Formula  Space group  Functional  Remark  600 K thermoelectric power (TEP) without doping [μV/K]  900 K thermoelectric power (TEP) without doping [μV/K]
GaIn7P8  F-43m  r2SCAN + spin-orbit coupling  The undoped crystal's own electrons and holes change the coefficient by 10 μV/K or more up to 10¹⁸ per cm³ at 900 K, and the second set's often at heavier doping and lower temperature too. Those values hang on the gap, and on giving electrons and holes the same relaxation time. r2SCAN usually makes a gap too narrow. HSE06 gives these bands a gap of 1.42 eV  -541  -316